Relaxed structures from a DFT study of In on Hf's site near the interface of amorphous HfO2 on amorphous InGaZnO4

They can include metastable forms and reference structures, such as a clean host or a free molecule. Learned potentials proposed many of the starting structures, and made any amorphous part.

A periodic cell (Ga20Hf39In21O160Zn20, net moment 1 μB), relaxed in r2SCAN:
260
Lattice="11 0 0 0 11 0 0 0 26.3517" pbc="T T T"
O 7.8 1.042 0.062
O 5.996 8.391 0.125
In 1.686 9.313 0.221
O 4.337 5.71 0.442
O 5.137 0.075 0.45
Ga 0.834 4.34 0.722
O 3.392 8.264 0.676
In 9.457 2.183 0.88
O 10.338 5.601 0.904
Zn 5.202 2.014 0.993
O 0.184 7.965 1.114
O 7.588 9.773 1.542
Zn 6.959 7.535 1.622
O 7.15 5.448 1.719
In 4.804 9.562 1.818
O 0.718 10.298 1.843
In 1.853 1.046 1.897
In 9.667 9.578 1.861
O 0.736 2.852 1.99
O 1.814 5.365 1.99
Zn 7.234 0.594 2.071
O 3.631 2.153 2.19
In 3.619 6.594 2.227
O 6.598 2.423 2.343
Ga 8.963 5.525 2.27
O 8.775 7.473 2.309
Ga 0.629 6.774 2.466
O 9.232 0.864 2.636
O 9.201 3.671 2.659
O 5.334 7.755 2.804
O 3.18 10.452 2.826
Zn 2.919 3.77 2.898
Zn 6.169 4.203 2.905
O 1.963 7.824 3.135
O 5.824 10.862 3.399
O 4.484 4.863 3.463
Ga 1.598 9.615 3.571
Zn 4.213 0.947 3.707
O 10.446 5.942 3.651
Zn 8.128 2.444 3.837
In 0.091 3.858 3.792
O 10.328 9.309 3.924
O 1.226 0.622 4.09
O 7.682 5.999 4.531
In 9.133 7.619 4.533
In 10.199 0.395 4.594
O 1.981 3.999 4.599
In 5.795 7.191 4.767
Ga 6.837 10.389 4.831
O 3.674 6.799 4.944
O 6.773 3.281 5.02
O 7.3 8.665 4.982
O 8.177 0.686 5.215
O 10.223 2.634 5.204
O 3.754 1.749 5.393
O 2.076 9.428 5.427
In 3.659 4.783 5.555
Ga 7.29 4.813 5.887
In 2.042 0.617 6.077
Zn 5.449 2.158 6.078
Ga 3.011 8.002 6.113
O 5.986 0.093 6.322
O 5.66 5.599 6.315
O 9.944 7.526 6.481
O 10.985 10.739 6.493
O 4.785 8.444 6.693
Zn 0.417 8.799 6.781
Ga 10.687 3.062 6.942
Ga 7.778 0.976 7.076
O 0.114 4.775 7.438
O 8.384 4.888 7.374
O 1.857 7.436 7.411
Ga 4.905 10.118 7.453
O 1.05 1.92 7.602
O 3.322 4.476 7.587
Ga 9.797 6.106 7.597
O 6.521 2.249 7.693
O 9.243 2.159 7.749
Zn 5.587 6.949 7.733
O 3.168 10.698 7.678
Zn 1.789 5.606 8.097
O 8.493 10.59 8.059
In 10.438 0.392 8.43
O 7.249 7.248 8.663
In 7.88 3.456 8.92
O 0.634 9.537 8.856
O 5.784 10.377 9.02
Zn 2.148 2.226 9.12
In 7.603 9.169 9.243
Ga 2.428 9.959 9.231
Ga 4.276 4.483 9.265
O 4.584 6.39 9.277
O 10.32 6.7 9.332
Zn 5.601 1.353 9.418
O 4.035 2.62 9.505
O 3.696 8.85 9.941
O 6.185 4.436 9.998
O 2.441 5.381 10.087
Ga 10.944 8.351 10.114
O 2.285 0.431 10.272
O 7.286 1.909 10.259
O 10.164 0.957 10.387
O 9.156 3.963 10.536
In 6.405 6.556 10.545
Ga 3.211 7.111 10.53
O 9.305 9.063 10.612
Ga 9.745 5.686 10.781
O 1.459 2.698 10.918
O 1.448 7.852 11.104
O 6.523 8.736 11.065
Ga 4.957 9.81 11.075
O 5.189 0.631 11.294
In 8.41 0.578 11.357
Zn 0.743 0.676 11.484
In 3.507 1.767 11.573
Ga 1.804 4.354 11.59
O 8.265 6.408 11.585
Zn 6.818 3.233 11.678
O 0.113 5.198 11.915
O 4.576 6.692 11.897
O 3.655 3.877 11.984
In 9.902 3.223 12.425
O 0.385 10.002 12.467
In 8.6 8.43 12.572
O 4.173 9.382 12.698
O 8.074 2.128 12.863
Ga 4.568 5.14 12.867
Ga 1.096 8.379 12.955
O 6.296 4.438 13.098
O 8.221 10.479 13.06
O 10.987 1.634 13.165
O 10.437 7.491 13.295
O 2.854 1.022 13.411
Zn 5.421 8.125 13.401
O 1.469 4.038 13.547
Zn 7.839 5.767 13.613
O 7.17 7.556 13.749
O 2.012 6.988 13.841
O 9.488 4.616 13.953
Zn 10.576 10.783 13.969
Hf 0.365 5.748 14.132
Zn 3.421 10.251 14.225
Hf 1.599 2.213 14.406
Hf 7.679 0.898 14.658
O 4.367 5.302 14.69
O 1.609 9.273 14.786
O 5.838 2.143 15.092
O 4.638 8.256 15.187
Hf 5.842 4.133 15.34
O 9.353 0.028 15.393
O 0.94 0.412 15.645
O 7.414 5.25 15.589
O 6.582 10.61 15.649
In 3.29 6.799 15.73
O 8.602 2.42 15.77
O 3.008 2.706 15.822
O 0.261 2.918 15.818
O 10.296 6.068 15.847
O 1.698 5.389 16.036
Hf 9.207 4.353 16.146
O 3.946 10.679 16.077
Hf 4.535 1.448 16.545
Hf 10.247 1.343 16.702
Hf 5.638 9.176 16.659
Hf 1.023 9.674 16.845
O 7.261 8.014 17.037
O 2.119 7.876 17.162
O 10.555 8.222 17.218
O 5.437 4.225 17.271
Hf 1.787 3.506 17.371
Hf 0.515 6.419 17.488
O 10.797 4.32 17.654
O 4.738 7.307 17.695
O 8.251 4.72 17.913
O 10.407 10.627 17.877
O 5.786 1.441 18.07
Hf 6.632 6.146 18.078
Hf 8.824 8.735 18.202
O 2.256 10.287 18.239
O 0.97 1.898 18.305
O 3.412 2.404 18.284
O 9.26 2.006 18.354
O 2.039 5.202 18.63
O 5.071 9.797 18.604
O 7.859 10.435 18.634
Hf 3.418 8.488 18.979
Hf 5.166 3.261 19.169
O 7.961 7.173 19.248
Hf 9.7 3.837 19.309
O 10.476 6.109 19.334
Hf 2.444 0.872 19.603
O 5.688 5.348 19.637
Hf 9.497 0.45 19.669
O 1.522 7.803 19.707
Hf 6.176 0.196 19.783
O 9.838 8.895 20.014
O 6.762 2.544 20.178
O 4.451 1.266 20.35
Hf 1.271 5.781 20.415
O 8.505 4.812 20.544
O 0.389 0.215 20.551
O 4.147 7.614 20.637
O 2.847 9.961 20.585
O 0.34 4.009 20.681
O 9.55 2.248 20.814
O 4.101 3.837 20.798
Hf 9.157 6.714 20.926
O 7.97 0.199 20.989
Hf 0.67 9.155 21.055
O 2.164 2.013 21.313
O 5.879 9.896 21.474
Hf 4.584 5.735 21.576
Hf 7.47 3.531 21.763
O 0.059 7.019 21.784
Hf 0.281 2.237 21.866
O 7.814 7.835 21.892
O 2.463 5.942 22.004
Hf 4.057 9.221 22.232
Hf 4.028 2.33 22.298
O 6.423 5.209 22.259
Hf 7.795 9.785 22.435
O 1.973 8.699 22.596
O 9.993 9.57 22.567
O 3.929 0.218 22.821
O 6.06 2.421 22.874
O 8.863 5.621 22.879
O 4.993 7.382 23.08
O 4.06 4.291 23.209
O 8.601 2.894 23.326
O 0.532 0.812 23.438
O 0.309 3.397 23.511
Hf 1.446 6.973 23.473
Hf 7.163 6.709 23.558
O 8.438 0.084 24.044
O 7.164 8.737 24.145
O 3.168 2.108 24.265
Hf 9.605 4.418 24.379
Hf 10.326 10.416 24.383
O 6.048 0.287 24.541
O 3.867 9.262 24.507
Hf 7.185 2.011 24.613
O 0.011 6.02 24.611
O 2.876 6.35 24.721
Hf 4.05 0.24 24.848
O 5.811 5.817 24.876
O 0.54 8.622 24.886
Hf 1.129 2.066 24.989
Hf 3.948 4.351 25.173
O 8.408 6.325 25.287
Hf 4.512 7.422 25.319
O 5.493 3.024 25.698
O 8.171 3.597 25.685
Hf 7.2 10.02 25.796
O 10.72 0.813 25.913
O 10.69 3.351 25.931
Hf 10.084 7.268 25.891
O 9.238 9.241 25.917
O 2.205 3.685 25.997
O 2.318 0.389 26.103
Zn 6.838 4.909 26.255

A periodic cell (Ga20Hf39In21O160Zn20, charge +1), relaxed in HSE06:
260
Lattice="11 0 0 0 11 0 0 0 26.3517" pbc="T T T"
O 7.917 1.056 0.082
O 6.05 8.39 0.105
In 1.705 9.293 0.262
O 4.353 5.714 0.419
O 5.193 0.073 0.485
Ga 0.82 4.304 0.708
O 3.431 8.275 0.659
O 10.336 5.556 0.845
Zn 5.213 2.005 1.027
In 9.606 2.049 0.965
O 0.183 7.922 1.131
O 7.66 9.759 1.514
Zn 6.969 7.461 1.575
O 7.177 5.389 1.673
In 4.835 9.554 1.817
In 1.873 1.008 1.912
O 1.818 5.348 1.948
In 9.683 9.466 1.899
O 0.723 10.255 1.873
O 0.719 2.798 1.976
Zn 7.266 0.566 2.078
O 3.619 2.135 2.207
Ga 8.988 5.479 2.228
In 3.618 6.596 2.164
O 8.758 7.411 2.333
O 6.567 2.367 2.44
Ga 0.647 6.74 2.484
O 9.239 0.833 2.707
O 9.212 3.634 2.652
O 5.341 7.724 2.75
Zn 2.916 3.777 2.845
O 3.192 10.444 2.807
Zn 6.198 4.188 2.898
O 1.988 7.801 3.11
O 4.498 4.876 3.421
O 5.845 10.797 3.41
O 10.456 5.895 3.629
Ga 1.636 9.597 3.554
Zn 4.252 0.927 3.706
In 0.073 3.8 3.799
Zn 8.133 2.425 3.878
O 10.267 9.24 3.954
O 1.16 0.612 4.087
O 1.971 4.02 4.54
O 7.669 5.947 4.548
In 10.163 0.301 4.635
In 9.111 7.548 4.575
In 5.8 7.14 4.684
O 3.685 6.827 4.941
Ga 6.808 10.345 4.884
O 7.263 8.613 5.007
O 6.789 3.256 5.098
O 8.155 0.645 5.25
O 10.19 2.639 5.24
O 3.736 1.7 5.392
In 3.659 4.806 5.447
O 2.091 9.472 5.373
Ga 7.272 4.805 5.944
In 1.983 0.619 6.034
Zn 5.419 2.159 6.095
Ga 2.971 8.044 6.065
O 5.935 0.106 6.334
O 5.628 5.607 6.276
O 9.871 7.449 6.545
O 10.956 10.65 6.551
O 4.69 8.551 6.671
Zn 0.292 8.725 6.939
Ga 10.618 3.079 6.982
Ga 7.723 1.029 7.077
O 3.274 4.389 7.435
O 1.824 7.454 7.372
Ga 4.768 10.205 7.442
O 0.994 1.911 7.544
O 8.295 4.907 7.475
O 10.997 4.787 7.567
Zn 5.538 7.055 7.583
O 3.016 10.734 7.692
O 6.463 2.247 7.758
O 9.181 2.184 7.789
Ga 9.672 6.143 7.796
Zn 1.743 5.569 7.898
O 8.389 10.626 8.045
In 10.336 0.346 8.435
O 7.114 7.373 8.616
Zn 2.196 2.12 8.985
In 7.842 3.459 9.007
Ga 4.288 4.472 9.012
O 5.626 10.435 9.032
O 4.441 6.436 9.058
O 0.411 9.467 9.062
In 7.421 9.268 9.215
Ga 2.21 9.924 9.185
Zn 5.592 1.408 9.508
O 9.986 6.813 9.532
O 3.992 2.666 9.576
O 6.046 4.494 9.746
O 2.44 5.311 9.887
O 3.553 8.868 9.853
O 2.26 0.381 10.271
O 10.129 1.073 10.332
Ga 3.112 7.07 10.285
O 7.241 1.931 10.392
In 6.168 6.555 10.355
Ga 10.665 8.41 10.579
O 8.966 9.402 10.667
O 1.484 2.683 10.753
O 8.823 4.091 10.822
Ga 4.741 9.853 10.945
Ga 9.421 5.86 11.049
O 1.486 7.748 11.027
O 6.231 8.749 11.068
Ga 1.633 4.394 11.232
O 5.049 0.591 11.342
In 8.472 0.595 11.391
Zn 0.681 0.834 11.409
In 3.407 1.772 11.53
O 7.743 6.455 11.62
Zn 7.115 3.345 11.8
O 0.06 5.108 11.79
O 4.363 6.644 11.755
O 10.024 7.433 12.266
O 0.431 10 12.254
In 8.048 8.545 12.432
Ga 1.851 8.875 12.449
O 3.019 3.918 12.514
O 3.619 9.383 12.64
In 10.034 3.319 12.814
Ga 4.346 5.149 12.802
O 8.321 2.14 12.937
O 6.006 4.326 13.019
O 8.017 10.562 13.121
O 0.386 1.743 13.206
Zn 4.984 8.056 13.374
O 3.004 1.205 13.478
Zn 7.359 5.911 13.593
Hf 0.042 6.146 13.727
O 9.17 5.046 13.773
O 6.804 7.748 13.828
O 2.079 6.622 13.898
O 0.665 4.204 14.021
O 1.308 7.855 13.952
Zn 0.046 10.907 13.988
Hf 2.043 2.764 14.287
Zn 3.266 10.447 14.463
O 4.458 5.608 14.573
Hf 7.894 0.929 14.691
O 6.248 2.239 15.118
O 4.391 8.46 15.183
O 1.407 10.22 15.191
O 9.687 0.283 15.335
Hf 5.599 4.129 15.334
O 7.193 5.304 15.545
O 9.024 2.673 15.587
O 3.707 3.01 15.622
O 10.473 6.18 15.688
O 6.682 10.783 15.841
O 1.23 2.173 16.006
Hf 9.102 4.642 15.968
In 3.422 6.766 15.95
O 4.098 10.774 16.176
O 2.042 5.221 16.305
Hf 4.963 1.427 16.539
Hf 5.656 9.207 16.629
Hf 10.41 1.642 16.747
Hf 1.001 9.585 16.995
O 7.254 7.989 17.059
O 2.077 7.811 17.205
O 10.814 4.072 17.296
O 5.522 4.248 17.336
O 10.529 8.155 17.312
Hf 0.599 6.293 17.425
Hf 2.086 3.466 17.452
O 4.742 7.321 17.628
O 8.343 4.899 17.78
O 10.622 10.862 17.772
Hf 6.67 6.099 18.053
O 6.04 1.478 18.155
O 3.596 2.272 18.172
O 9.271 2.017 18.331
Hf 8.805 8.649 18.269
O 2.32 10.293 18.285
O 5.183 9.787 18.577
O 7.968 10.417 18.627
O 1.047 2.207 18.709
O 2.028 5.104 18.748
Hf 3.48 8.537 19.051
Hf 5.299 3.234 19.23
Hf 9.986 3.746 19.248
O 10.558 5.977 19.238
O 8.012 7.136 19.317
Hf 9.638 0.397 19.639
O 5.75 5.334 19.645
Hf 2.566 0.875 19.663
Hf 6.324 0.189 19.82
O 1.597 7.824 19.765
O 9.958 9.124 19.928
O 6.832 2.522 20.293
O 4.555 1.265 20.351
O 8.602 4.639 20.374
Hf 1.326 5.81 20.465
O 0.549 0.196 20.578
O 4.237 7.603 20.637
O 3.016 9.965 20.605
O 9.75 2.179 20.729
O 4.174 3.812 20.804
O 0.36 4.078 20.842
Hf 9.199 6.489 20.922
O 8.1 0.168 20.987
Hf 0.715 9.172 21.091
O 2.291 1.995 21.392
O 6.01 9.854 21.477
Hf 4.65 5.715 21.576
O 0.062 7.005 21.748
Hf 7.621 3.552 21.809
Hf 0.394 2.216 21.886
O 8.024 7.756 21.924
O 2.536 5.95 22.022
O 6.495 5.215 22.221
Hf 4.149 2.328 22.337
Hf 4.169 9.221 22.259
Hf 7.927 9.723 22.414
O 2.055 8.689 22.595
O 10.107 9.547 22.577
O 4.071 0.222 22.847
O 8.878 5.393 22.768
O 6.196 2.461 22.94
O 5.075 7.363 23.074
O 4.135 4.275 23.214
O 8.809 2.754 23.266
O 0.607 0.781 23.463
Hf 1.517 6.975 23.478
O 0.441 3.354 23.558
Hf 7.21 6.683 23.553
O 8.515 0.041 24.045
O 7.214 8.73 24.107
O 3.263 2.094 24.312
Hf 9.696 4.352 24.352
Hf 10.411 10.384 24.405
O 3.966 9.254 24.487
O 6.13 0.297 24.599
Hf 7.362 1.947 24.573
O 0.07 5.989 24.559
O 2.927 6.353 24.713
Hf 4.135 0.222 24.882
O 5.868 5.829 24.882
O 0.618 8.592 24.905
Hf 1.205 2.026 25.007
Hf 3.96 4.337 25.178
O 8.509 6.343 25.153
Hf 4.574 7.413 25.309
O 8.156 3.636 25.501
O 5.5 3.089 25.802
Hf 10.145 7.233 25.849
Hf 7.283 9.993 25.787
O 10.824 0.736 25.943
O 10.684 3.261 25.941
O 9.3 9.194 25.889
O 2.21 3.676 26.002
O 2.388 0.339 26.129
Zn 6.763 4.755 26.25

A periodic cell (Ga20Hf39In21O160Zn20, charge +1), relaxed in HSE06:
260
Lattice="11 0 0 0 11 0 0 0 26.3517" pbc="T T T"
O 7.885 1.098 0.079
O 6.014 8.424 0.125
In 1.678 9.327 0.256
O 4.331 5.731 0.419
O 5.176 0.095 0.477
Ga 0.791 4.323 0.707
O 3.397 8.296 0.653
O 10.322 5.586 0.853
Zn 5.186 2.028 1.014
In 9.586 2.07 0.957
O 0.158 7.951 1.139
O 7.648 9.793 1.519
Zn 6.936 7.479 1.583
O 7.152 5.416 1.666
In 4.816 9.568 1.809
In 1.853 1.031 1.903
In 9.664 9.478 1.907
O 0.701 10.282 1.881
O 0.684 2.809 1.97
O 1.794 5.356 1.959
Zn 7.241 0.594 2.08
O 3.596 2.156 2.208
Ga 8.965 5.501 2.224
In 3.59 6.612 2.159
O 8.728 7.428 2.339
O 6.535 2.393 2.426
Ga 0.625 6.758 2.486
O 9.207 0.89 2.735
O 9.195 3.664 2.651
O 5.304 7.737 2.766
O 3.178 10.465 2.797
Zn 2.905 3.801 2.856
Zn 6.168 4.21 2.87
O 1.971 7.817 3.107
O 4.486 4.888 3.443
O 5.829 10.814 3.413
O 10.438 5.914 3.637
Ga 1.64 9.614 3.564
Zn 4.229 0.943 3.706
In 0.051 3.813 3.803
Zn 8.126 2.43 3.851
O 10.228 9.253 3.962
O 1.161 0.595 4.118
O 7.637 5.931 4.541
O 1.952 4.001 4.551
In 9.077 7.55 4.574
In 10.163 0.302 4.657
In 5.747 7.106 4.694
Ga 6.793 10.318 4.872
O 3.631 6.781 4.972
O 7.221 8.581 5.006
O 6.81 3.201 5.115
O 8.16 0.581 5.278
O 10.198 2.63 5.252
O 3.728 1.697 5.41
O 2.1 9.454 5.382
In 3.627 4.765 5.494
Ga 7.259 4.775 5.925
In 1.989 0.589 6.073
Zn 5.434 2.106 6.088
Ga 2.939 8.01 6.093
O 5.93 0.054 6.343
O 5.605 5.55 6.279
O 9.85 7.445 6.54
O 10.963 10.637 6.595
O 4.684 8.473 6.681
Ga 10.623 3.057 6.996
Zn 0.268 8.713 6.985
Ga 7.747 0.96 7.088
O 1.798 7.437 7.419
Ga 4.781 10.127 7.443
O 3.237 4.389 7.503
O 8.279 4.881 7.465
O 0.99 1.893 7.6
O 10.985 4.768 7.586
Zn 5.523 6.98 7.607
O 3.037 10.67 7.701
O 9.194 2.143 7.803
O 6.476 2.18 7.751
Ga 9.659 6.127 7.778
Zn 1.721 5.552 7.967
O 8.42 10.601 8.117
In 10.367 0.35 8.499
O 7.121 7.296 8.627
In 7.804 3.405 8.96
O 5.655 10.333 9.03
Zn 2.152 2.141 9.072
Ga 4.238 4.409 9.111
O 4.464 6.367 9.101
O 0.439 9.468 9.124
In 7.469 9.183 9.227
Ga 2.247 9.891 9.212
Zn 5.607 1.3 9.461
O 4.018 2.558 9.525
O 10.009 6.833 9.496
O 6.03 4.412 9.862
O 3.574 8.799 9.851
O 2.505 5.205 10.049
O 2.298 0.362 10.283
Ga 3.138 7.005 10.322
O 10.164 1.058 10.434
O 7.244 1.848 10.356
In 6.214 6.497 10.388
O 8.792 4.022 10.741
Ga 10.757 8.449 10.68
O 9 9.362 10.694
O 1.508 2.659 10.879
Ga 9.456 5.796 10.915
Ga 4.772 9.749 10.951
O 1.525 7.655 11.078
O 6.286 8.672 11.103
O 5.152 0.471 11.366
In 8.44 0.516 11.384
Zn 0.764 0.777 11.472
In 3.531 1.679 11.513
Ga 1.713 4.342 11.495
O 7.862 6.416 11.601
Zn 7.019 3.265 11.732
O 10.968 5.055 11.697
O 4.415 6.599 11.788
O 0.524 9.869 12.256
O 3.433 3.63 12.403
O 10.129 7.452 12.37
In 9.952 3.225 12.488
In 8.158 8.494 12.482
Ga 1.907 8.652 12.62
O 3.676 9.289 12.614
Ga 4.476 5.058 12.768
O 8.231 2.081 12.923
O 6.159 4.351 13.053
O 0.3 1.787 13.219
O 8.363 10.503 13.194
Zn 5.108 7.962 13.329
O 2.988 1.075 13.452
O 1.412 4.511 13.476
Zn 7.542 5.809 13.562
Hf 0.141 6.119 13.663
O 9.358 4.817 13.787
O 6.915 7.639 13.822
Zn 10.711 10.767 13.812
O 1.68 7.432 13.985
Hf 2.084 2.701 14.175
Zn 3.499 10.389 14.36
O 4.411 5.624 14.522
Hf 7.944 0.985 14.755
O 1.32 10.059 15.033
O 4.472 8.518 15.094
O 6.231 2.286 15.156
Hf 5.609 4.188 15.337
O 9.701 0.193 15.39
O 7.268 5.26 15.507
O 3.635 2.994 15.617
O 10.492 6.125 15.597
O 9.056 2.585 15.675
O 1.345 0.289 15.837
O 0.973 2.735 15.791
In 3.304 6.923 15.757
O 6.692 10.808 15.808
Hf 9.149 4.569 15.982
O 2.021 5.352 16.207
O 4.102 10.779 16.156
Hf 4.936 1.457 16.548
Hf 5.668 9.23 16.64
Hf 10.571 1.529 16.736
O 7.281 8.048 17.022
Hf 0.96 9.608 17.057
O 2.088 7.876 17.2
Hf 2.101 3.552 17.33
O 5.503 4.308 17.312
O 10.51 8.135 17.261
O 10.815 4.253 17.391
Hf 0.578 6.32 17.387
O 4.747 7.394 17.562
O 8.316 4.879 17.794
O 10.474 10.707 17.905
Hf 6.638 6.163 18.047
O 6.027 1.504 18.153
O 3.612 2.356 18.153
Hf 8.82 8.715 18.247
O 1.128 1.989 18.334
O 9.37 2.05 18.285
O 2.307 10.27 18.315
O 5.163 9.828 18.58
O 2.047 5.15 18.682
O 7.929 10.446 18.679
Hf 3.458 8.546 19.027
Hf 5.28 3.294 19.216
Hf 9.82 3.888 19.217
O 10.542 6.052 19.244
O 7.947 7.193 19.261
Hf 9.539 0.525 19.643
Hf 2.566 0.899 19.607
O 5.702 5.4 19.623
Hf 6.267 0.2 19.826
O 1.579 7.852 19.755
O 9.878 8.811 20.026
O 4.539 1.314 20.335
O 6.843 2.63 20.253
O 8.552 4.816 20.412
Hf 1.303 5.814 20.415
O 0.412 0.211 20.551
O 4.209 7.641 20.631
O 2.985 10.01 20.599
O 9.642 2.298 20.732
O 0.374 4.044 20.688
O 4.15 3.85 20.794
Hf 9.19 6.7 20.877
O 8.046 0.221 21.012
Hf 0.662 9.174 21.087
O 2.228 2.008 21.316
O 5.958 9.896 21.483
Hf 4.614 5.761 21.574
Hf 7.605 3.631 21.801
O 0.074 7.003 21.771
Hf 0.334 2.259 21.853
O 7.921 7.82 21.925
O 2.503 5.966 21.993
O 6.446 5.255 22.235
Hf 4.11 2.366 22.318
Hf 4.117 9.258 22.25
Hf 7.863 9.778 22.441
O 2.01 8.719 22.584
O 10.05 9.565 22.58
O 4.028 0.263 22.837
O 8.844 5.473 22.791
O 6.157 2.499 22.907
O 5.021 7.404 23.073
O 4.091 4.302 23.204
O 8.764 2.808 23.271
O 0.556 0.822 23.438
O 0.404 3.401 23.512
Hf 1.488 6.987 23.456
Hf 7.188 6.713 23.554
O 8.483 0.08 24.055
O 7.171 8.765 24.13
O 3.213 2.127 24.287
Hf 9.651 4.409 24.348
Hf 10.377 10.414 24.399
O 3.925 9.296 24.484
O 6.098 0.334 24.585
Hf 7.312 2 24.566
O 0.052 6.021 24.569
O 2.906 6.373 24.706
Hf 4.103 0.262 24.87
O 5.834 5.869 24.877
O 0.591 8.628 24.902
Hf 1.164 2.065 24.978
Hf 3.922 4.371 25.168
O 8.482 6.383 25.175
Hf 4.542 7.452 25.298
O 8.115 3.683 25.5
O 5.466 3.106 25.777
Hf 7.252 10.036 25.795
O 10.801 0.768 25.932
O 10.653 3.295 25.923
Hf 10.125 7.269 25.851
O 9.274 9.229 25.89
O 2.177 3.704 25.99
O 2.362 0.376 26.125
Zn 6.724 4.799 26.243
